Calculated properties

* rhombohedral Mg4SeTe3 [R3m], bromine dopant on a selenium site (Br_Se), 1/4 substitution: HSE06 hybrid DFT (remark: doubtful: it includes the strain energy of another functional's geometry) substitution energy 1.75 eV
* Nb2TiC3 [C2/m], N substituting for C (site 1 of 2), 1 in 18: SevenNet-l3i5 (machine-learned potential) substitution energy -1.21 eV